Simulation summary

crystal & system & method & remark & result \\
\hline
Ga-Zn-O in the amorphous phase (Ga:Zn at. ratio 5:1) & O atom (bonded to 2 Ga and 1 Zn at 1.81 to 2.03 Å), melt-quench model no. 3, without defects & HSE06 on r2SCAN geometries & such values missed their lab check; a learned potential made the glass & quadrupole coupling C_Q of ¹⁷O 4.57 MHz \\
GaP (F-43m) with Cd on 1.56% of the Ga sites (3.9×10²⁰ cm⁻³) & periodic array of neutral dopants, at the undoped r2SCAN lattice, no spin-orbit coupling & TASK on r2SCAN geometries & not checked against measurements & Fermi level below the valence band edge (undoped host with as many holes in jellium) 0.145 eV \\